Simulation summary

r2SCAN+rVV10 gives ZnBe3MnS5 [P3m1] a volume per atom of 16.5 A^3/atom. r2SCAN+U predicts that BaMnSi2O6 [P21] has a net magnetization of 0.00 μB/atom. r2SCAN+D4 gives AlN2Cl3 [P63mc] a formation enthalpy of -1.15 eV/atom. DFT (PBE) gives LiMnNiSi [F-43m] a formation enthalpy of -0.29 eV/atom. r2SCAN meta-GGA predicts that hexagonal lithium calcium silicide (LiCa₂Si) [P6₃/mmc] has a ρ_calc of 1.99 g/cm^3, an E_hull (compound itself excluded from the hull) of 109 meV atom⁻¹, a cohesive energy per atom of 2.90 eV/atom and an electronic density of states at the Fermi level N(E_F) of 0.36 per eV per atom. r2SCAN meta-GGA gives triclinic Cd₂GeSi₃As₄ [P1] a net magnetization of 0.00 μB/atom. r2SCAN+rVV10 gives orthorhombic CsTl₄BrF₄ [Cmcm] a net magnetization of 0.00 μB/atom. r2SCAN+U predicts that trigonal nickel oxide (NiO) [P3̄m1] has a ρ_calc of 6.76 g/cm^3 and an E_hull (compound itself excluded from the hull) of 17 meV atom⁻¹. When NiO (Fm-3m) is measured, the density is 6.67 g/cm³ (slightly nickel-deficient).